Simulation summary

Within DFT (r2SCAN), Y5InSi2 [I4/mcm] is found to have an In-site Vzz of -1.07 ×10²¹ V/m², a ηQ(In) of 0.00, a Si-site Vzz of 2.28 ×10²¹ V/m² and a ηQ(Si) of 0.34. Within hybrid DFT (HSE06), monoclinic TlCaPS4 [P21/m] is found to have a calculated direct band gap of 3.07 eV, a bandgap calculated with spin–orbit coupling (SOC) of 2.91 eV and a calculated lowest direct bandgap including spin-orbit interaction of 2.98 eV. orthorhombic MoCr2B4 [Immm] was studied in r2SCAN + SOC, where its MAE per unit volume equals 0.065 MJ/m³ and its magnetic anisotropy energy (MAE) equals 0.012 meV per magnetic atom. trigonal Cs3TlMn2Cl8 [P-3m1] was studied in r2SCAN + SOC, where its orbital moment of Mn for c-axis magnetisation equals 0.004 μB and its mL(Mn) with spins along the a direction equals 0.006 μB. monoclinic Ca8GaGe2 [C2/m] was studied in DFT (r2SCAN), where its Ga-site Vzz equals 5.08 ×10²¹ V/m², its ηQ(Ga) equals 0.74, its abs(CQ) for Ga equals 21.0 MHz, its Ga NQR frequency ν_NQR (highest line) equals 11.4 MHz, its Ge-site Vzz equals 1.72 ×10²¹ V/m² and its ηQ(Ge) equals 0.88. Within r2SCAN+rVV10, a neutral In vacancy (V_In) in cubic ordered In0.875Al0.125As [F-43m] (Wyckoff position 4a at (0, 0, 0), In-rich limit) (remark: ends as As on In's site beside a vacancy of As) is found to have a change in total magnetic moment of 0.9 μB. Substitutional Nb on the Hf site (Nb_Hf) in monoclinic Mg2HfO4 [C2/m] (in the growth environment that most promotes this defect) was studied in r2SCAN with HSE06 band edges, where its formation energy in the +1 charge state with the Fermi level at the valence band maximum equals -3.29 eV, its formation energy in the 0 charge state with the Fermi level at the valence band maximum equals 0.45 eV and its formation energy in the -1 charge state with the Fermi level at the valence band maximum equals 5.50 eV. Within r2SCAN+rVV10, monoclinic C9H8O2S [P21] is found to have an average Bader charge of C of -0.07 e and an average Bader charge of H of 0.10 e. Within HSE06 + SOC, p-type carriers in orthorhombic Cu2CdSnTe2S2 [Fmm2] is found to have a thermoelectric power at 300 K and a carrier density of 1e+18 cm⁻³ of 414 μV K⁻¹, a thermoelectric power at 300 K and a carrier density of 1e+19 cm⁻³ of 230 μV K⁻¹, a thermoelectric power at 300 K and a carrier density of 1e+20 cm⁻³ of 102 μV K⁻¹ and a thermoelectric power at 300 K and a carrier density of 1e+21 cm⁻³ of 58 μV K⁻¹. monoclinic La2AlSi [P21/m] was studied in DFT (r2SCAN), where its per-atom electron population of the occupied Si(3p) states equals 3.0 and its occupied Si 3p band center relative to the Fermi level equals -2.15 eV. Within DFT (r2SCAN), monoclinic TiSn(PO4)2 [P21/m] is found to have an rms atomic displacement of titanium per Cartesian direction at 298 K of 0.078 angstrom, an rms atomic displacement of tin per Cartesian direction at 298 K of 0.104 angstrom, an rms atomic displacement of phosphorus per Cartesian direction at 298 K of 0.079 angstrom and an rms atomic displacement of oxygen per Cartesian direction at 298 K of 0.101 angstrom. Within DFT (r2SCAN), ThOs2 [Fd-3m] is found to have a lowest plasmon excitation energy of 9.73 eV.